Calculated properties

Sr2IrRhZn4 in Amm2, +2.25% shear strain between [001] and [100] | DFT (LDA) | density of states within about 0.2 eV of the Fermi level: 0.498 states/eV per atom
SmAg2Ge2 in I4/mmm, #139 | DFT-r2SCAN | density of states within about 0.2 eV of the Fermi level: 0.898 states/eV per atom | spin polarisation near the Fermi level: 70.02 % | largest spin moment on one atom: 5.338 μB
Y2CoNi4Si3 in P-4m2, #115, uniaxial strain ∥ [100]: +1% | DFT-PBEsol | density of states within about 0.2 eV of the Fermi level: 0.824 states/eV per atom | spin polarisation near the Fermi level: -20.78 % | largest spin moment on one atom: 1.513 μB | energy relative to the unstrained cell: 0.659 meV/atom | uniaxial stress, positive in tension: 1.619 GPa
AuGaSTe in R3m, #160 | r2SCAN+D3(BJ) | density of states within about 0.2 eV of the Fermi level: 0.196 states/eV per atom | mean Fermi velocity: 3.504 10⁵ m/s
AgCu2AsSe4 in P-42m, #111 | DFT-HSE06 | density of states within about 0.2 eV of the Fermi level: 0.424 states/eV per atom
Li2TaBiSe6 in R-3, #148 | DFT-r2SCAN (remark: doubtful) | density of states within about 0.2 eV of the Fermi level: 0.696 states/eV per atom
Mo8Cr in I4/mmm, -1% biaxial strain in the (001) plane | DFT-r2SCAN | density of states within about 0.2 eV of the Fermi level: 0.568 states/eV per atom | energy relative to the unstrained cell: 5.517 meV/atom | mean in-plane stress, positive in tension: -5.950 GPa
MgNi2Ga in Fm-3m, #225, keeping the MgPd2Ga lattice | DFT-r2SCAN | density of states within about 0.2 eV of the Fermi level: 0.632 states/eV per atom | mean Fermi velocity: 4.507 10⁵ m/s | spin polarisation near the Fermi level: -40.96 % | largest spin moment on one atom: 0.409 μB